crystal; space group; theory; result
disilver selenide(011) surface; Pnma; r2SCAN+rVV10; γ_surf 0.6 J m-2
AsCoNb(210) surface; Pnma; r²SCAN; γ_surf 1.6 J m-2
Ge2Se3; R-3m; r²SCAN; "ρ 5.53 g/cm^3; ΔE vs. competing phases 109 meV per atom; cohesive energy 3.24 eV atom⁻¹; density of states at the Fermi level 0.47 per eV per atom"
Hg2Se3TeZn2; C2; r2SCAN+rVV10; r2SCAN Boltzmann-transport lattice thermal conductivity κl along the best-conducting direction at 300 K 0.86 W/(m K)